{"compound": "Pd6Cu5As", "space_group": "Immm, #71", "method": "r²SCAN", "colour CIELAB (L*)": 81, "colour CIELAB (a*)": 1, "colour CIELAB (b*)": 6, "colour CIELAB (C*)": 6}
{"compound": "Sc5RhZn4", "space_group": "P4/mmm, #123", "method": "r²SCAN", "colour CIELAB (L*)": 74, "colour CIELAB (a*)": 1, "colour CIELAB (b*)": 3, "colour CIELAB (C*)": 3}
{"compound": "ScNiZn3", "space_group": "Pm-3m, #221", "method": "r²SCAN", "colour CIELAB (L*)": 80, "colour CIELAB (a*)": 8, "colour CIELAB (b*)": 10, "colour CIELAB (C*)": 12}
{"compound": "Ba4Al3Si5", "space_group": "P-6m2, #187", "method": "r²SCAN", "colour CIELAB (L*)": 65, "colour CIELAB (a*)": 1, "colour CIELAB (b*)": -3, "colour CIELAB (C*)": 4}
{"compound": "NbSn5", "space_group": "Pmma", "method": "r²SCAN", "colour CIELAB (L*)": 85, "colour CIELAB (a*)": -1, "colour CIELAB (b*)": 0.00, "colour CIELAB (C*)": 1}
{"compound": "ScPdAl", "space_group": "P-62m", "method": "r²SCAN", "colour CIELAB (L*)": 81, "colour CIELAB (a*)": 1, "colour CIELAB (b*)": 6, "colour CIELAB (C*)": 6}
{"compound": "BaAu2GaAl", "space_group": "P4/nmm, #129", "method": "r²SCAN", "colour CIELAB (L*)": 87, "colour CIELAB (a*)": 1, "colour CIELAB (b*)": 5, "colour CIELAB (C*)": 5}
{"compound": "CaSc4In5", "space_group": "P4/mmm, #123", "method": "r²SCAN", "colour CIELAB (L*)": 79, "colour CIELAB (a*)": 0.00, "colour CIELAB (b*)": 1, "colour CIELAB (C*)": 1}
{"compound": "Sc6Ge2As3Te", "space_group": "C2/m, #12", "method": "r²SCAN", "colour CIELAB (L*)": 69, "colour CIELAB (a*)": 1, "colour CIELAB (b*)": -3, "colour CIELAB (C*)": 3}
{"compound": "ScZr2Al", "space_group": "Cmcm, #63", "method": "r²SCAN", "colour CIELAB (L*)": 79, "colour CIELAB (a*)": -1, "colour CIELAB (b*)": 1, "colour CIELAB (C*)": 2}
{"compound": "La2MgSn9", "space_group": "P4/mmm, #123", "method": "r²SCAN", "colour CIELAB (L*)": 90, "colour CIELAB (a*)": 0.00, "colour CIELAB (b*)": 4, "colour CIELAB (C*)": 4}
{"compound": "Ca2RuAl3", "space_group": "P63/mmc, #194", "method": "r²SCAN", "colour CIELAB (L*)": 79, "colour CIELAB (a*)": -5, "colour CIELAB (b*)": 2, "colour CIELAB (C*)": 5}
{"compound": "Sc4Pt3Cu", "space_group": "R-3m, #166", "method": "r²SCAN", "colour CIELAB (L*)": 73, "colour CIELAB (a*)": 3, "colour CIELAB (b*)": 30, "colour CIELAB (C*)": 31}
{"compound": "Hf2RhPd5", "space_group": "Pbam, #55", "method": "r²SCAN", "colour CIELAB (L*)": 81, "colour CIELAB (a*)": -1, "colour CIELAB (b*)": -3, "colour CIELAB (C*)": 3}
{"compound": "CaPt4Bi12", "space_group": "Im-3, #204", "method": "r²SCAN+rVV10", "colour CIELAB (L*)": 82, "colour CIELAB (a*)": 0.00, "colour CIELAB (b*)": 3, "colour CIELAB (C*)": 3}
{"compound": "V5Ru6Ir", "space_group": "Immm, #71", "method": "r²SCAN", "colour CIELAB (L*)": 85, "colour CIELAB (a*)": 1, "colour CIELAB (b*)": -2, "colour CIELAB (C*)": 2}
{"compound": "Mg2Pd3Pt3", "space_group": "Pmmm, #47", "method": "r²SCAN", "colour CIELAB (L*)": 83, "colour CIELAB (a*)": -1, "colour CIELAB (b*)": 1, "colour CIELAB (C*)": 2}
{"compound": "Ca2Ni3Rh", "space_group": "R-3m", "method": "r²SCAN", "colour CIELAB (L*)": 80, "colour CIELAB (a*)": 1, "colour CIELAB (b*)": 6, "colour CIELAB (C*)": 6}
{"compound": "Ca2AgAu", "space_group": "P21/m", "method": "r²SCAN", "colour CIELAB (L*)": 81, "colour CIELAB (a*)": 1, "colour CIELAB (b*)": 1, "colour CIELAB (C*)": 2}
{"compound": "Y4Ir4Ga", "space_group": "C2/m, #12", "method": "r²SCAN", "colour CIELAB (L*)": 77, "colour CIELAB (a*)": 1, "colour CIELAB (b*)": 2, "colour CIELAB (C*)": 2}
{"compound": "CoZnIn", "space_group": "Pmmm", "method": "r²SCAN", "colour CIELAB (L*)": 79, "colour CIELAB (a*)": 0.00, "colour CIELAB (b*)": 5, "colour CIELAB (C*)": 5}
{"compound": "Sc6CoRu", "space_group": "I4/mmm, #139", "method": "r²SCAN", "colour CIELAB (L*)": 73, "colour CIELAB (a*)": 0.00, "colour CIELAB (b*)": 1, "colour CIELAB (C*)": 1}
{"compound": "Au6ZnGa2", "space_group": "C2/m, #12", "method": "r²SCAN", "colour CIELAB (L*)": 91, "colour CIELAB (a*)": 0.00, "colour CIELAB (b*)": 5, "colour CIELAB (C*)": 5}
{"compound": "WMo2PtN", "space_group": "P4/mmm", "method": "r²SCAN", "colour CIELAB (L*)": 79, "colour CIELAB (a*)": 3, "colour CIELAB (b*)": -8, "colour CIELAB (C*)": 8}